Computed values

Compound  Space group  Case  Functional  Calculated E_gap [eV]  experiment
AlBN2  Pm, No. 6  -  DD-PBE0  3.12  -
CaK2H3F  Immm, No. 71  biaxial ε∥ = -0.5%, (001) plane  mBJ  5.69  -
CsRbCd2P2  P4mm  on the lattice of CsRbCd2As2  HSE06  1.11  -
HfSi5C6  R3  +3% biaxial strain in the (0001) plane  BLYP  1.65  -
PtS2Cl6  P-1, No. 2  -  optB88-vdW  1.75  -
Ni2PtCo5  I4/mmm, No. 139  -  HSEsol  0.00  -
MgCdPb2As4  I-4  -  GGA-PBEsol  0.00  -
AlGaS2Se  Cm, No. 8  -  HISS  3.59  -
AgRh2Y3  P4/mmm, No. 123  biaxial ε∥ = +1.5%, (001) plane  GGA-PBEsol  0.00  -
SrMg3SnN4  Cm  +1.5% biaxial strain in the (001) plane  GGA-PBEsol  0.98  -
WZrSe3Te  P3m1, No. 156  4 GPa  sX-LDA  0.00  -
Mo2Nb2CN2  Imm2, No. 44  -  HSE03  0.00  -
α-GaAgO2  -  -3% uniaxial deformation along [0001], cell otherwise fixed  r2SCAN+D4  1.33  unstrained GaAgO2 (α, delafossite, R-3m): band gap = 2.38 eV
Al7Ag  Cmmm, No. 65  constrained to the CuAl7 lattice  HSE06  0.00  -
gamma-Ca2SiO4  Pnma  -  HSE06  5.95  -
B4AsP3  P-43m  -  GGA-PBEsol  1.01  -